Calculated properties

Ti2NbAl9 [Immm] was studied in DFT (r2SCAN), where its density of states N(E) averaged over approximately EF ± 0.4 eV equals 0.343 states/eV per atom.

Within r2SCAN+rVV10, Hf2Ni3Cu4 [C2/m] is found to have a density of states N(E) averaged over approximately EF ± 0.4 eV of 0.497 states/eV per atom.

Substitutional copper on the manganese site in MnNb3S6 [No. 182] (1/4 substitution) was studied in DFT-PBEsol, where its density of states N(E) averaged over approximately EF ± 0.4 eV equals 0.432 states/eV per atom, its spin polarisation of the electronic states near the Fermi level equals 28.31 %, its net spin magnetisation per cell equals 11.16 Bohr magnetons and its highest spin magnetic moment among all atomic sites equals 3.621 Bohr magnetons.

Ti5Cu3 [P4/mmm] was studied in hybrid DFT (HSE06), where its density of states N(E) averaged over approximately EF ± 0.4 eV equals 0.601 states/eV per atom.